DFT results

Calculations on Cs2Cu5Se4 [Cmcm] with r²SCAN yield a mean Bader basin volume (Cs) of 35.4 Å³, a mean Bader basin volume (Cu) of 13.8 Å³ and a mean Bader basin volume (Se) of 29.4 Å³.
With r²SCAN, we obtain for trigonal LaYZn2Ga2 [P3m1] a mean Bader basin volume (La) of 23.9 Å³, a mean Bader basin volume (Y) of 16.2 Å³, a mean Bader basin volume (Zn) of 20.3 Å³ and a mean Bader basin volume (Ga) of 24.4 Å³.